Crystal; System; Method; net Bader charge of the aluminum atom in the ground state [e]; QTAIM charge of Al in the presence of the core hole, including the hole's charge [e]
clean (0001)-oriented α-Al2O3 surface; "surface Al atom (bonded to 3 O, and to O of the adsorbate; 0.3 Å above the adsorbate-free surface's top heavy atom) beside intact adsorbed CO2, surface coverage 0.73 nm⁻²"; r²SCAN on r²SCAN+rVV10 geometries; 2.48; 2.94